DFT results

Task: estimate the HSE06 hybrid DFT result for a sodium substitutional on palladium (Na_Pd) in pyrite-type PdN2 (1 in 8).
Answer: theoretical widest gap near the Fermi level 0.880 eV and theoretical gap between filled and empty levels 0.000 eV

Q: What does HSE06 hybrid DFT give for the neutral lithium vacancy (V_Li) in NaLi2AcP2 in P-3m1 (54-atom cell)?
A: The theoretical widest gap near the Fermi level is 1.525 eV and the theoretical gap between filled and empty levels is 0.000 eV.

Task: estimate the DD-RSH-CAM result for an indium substitutional on niobium (In_Nb) in ilmenite-type LiNbO3 (1 in 8) (remark: doubtful).
Answer: theoretical widest gap near the Fermi level 2.982 eV
Experiment gives undoped LiNbO3 (R3c) an optical gap of 3.8 eV (single crystal, onset of fundamental absorption, approximate).

Task: estimate the DFT-LDA result for an antimony substitutional on phosphorus (Sb_P) in MgP2H10O10 in P-1 (1 in 4).
Answer: theoretical widest gap near the Fermi level 3.832 eV and theoretical gap between filled and empty levels 3.832 eV

Task: estimate the HSE06 hybrid DFT result for SrAl6HfO12 in C2.
Answer: theoretical widest gap near the Fermi level 5.229 eV and theoretical gap between filled and empty levels 5.229 eV

Task: estimate the r2SCAN meta-GGA result for a silver substitutional on niobium (Ag_Nb) in monoclinic YNbO4 (1 in 4).
Answer: theoretical widest gap near the Fermi level 2.558 eV and theoretical gap between filled and empty levels 0.981 eV
In experiments on undoped YNbO4 (C2/c), the optical gap is 4.3 eV (luminescence excitation spectrum).

Q: What does GW (G0W0@r2SCAN) give for a selenium substitutional on sulfur (Se_S) in RbAuZnS2 in C2/m (1 in 12)?
A: The theoretical widest gap near the Fermi level is 2.981 eV and the theoretical gap between filled and empty levels is 2.981 eV.

Q: What does B1WC give for InGa4Al2N7 in Cm?
A: The theoretical widest gap near the Fermi level is 2.208 eV and the theoretical gap between filled and empty levels is 2.208 eV.

Task: estimate the HSE06 hybrid DFT result for trirutile ZnTa2O6.
Answer: theoretical widest gap near the Fermi level 4.422 eV and theoretical gap between filled and empty levels 4.422 eV
When ZnTa2O6 (Pbcn) is measured, the band gap is 4.36 eV.

Task: estimate the GGA-PBEsol result for a zinc substitutional on copper (Zn_Cu) in 2H-CuAlO2 (1 in 8).
Answer: theoretical widest gap near the Fermi level 1.181 eV and theoretical gap between filled and empty levels 0.000 eV

Task: estimate the HSE06 hybrid DFT result for a manganese substitutional on copper (Mn_Cu) in CuInSiTe4 in I-4 (1 in 5).
Answer: theoretical widest gap near the Fermi level 1.439 eV, net spin moment of the cell 4 μB and largest spin moment on one atom 4.398 μB

Q: What does HSE06 hybrid DFT give for a nitrogen substitutional on oxygen (N_O) (site 5 of 5) in Cs2Bi2O5 in P1 (20% N) (remark: doubtful: the result may have an error that comes from the set-up or the analysis)?
A: The theoretical widest gap near the Fermi level is 0.947 eV.